Computed values

5-layer stack of BN in Ab Ca Ac Ba Ab stacking, bottom-up stacking notation, uppercase anions
functional: r2SCAN+rVV10
remark: not checked against measurements
valence band maximum relative to the vacuum above (at 0.95 of the way from Γ to K): -6.095 eV
share of the valence band maximum on layer 1 from the bottom: 0.00 %
share of the valence band maximum on layer 2 from the bottom: 0.00 %
share of the valence band maximum on layer 3 from the bottom: 1 %
share of the valence band maximum on layer 4 from the bottom: 38 %
share of the valence band maximum on layer 5 from the bottom: 62 %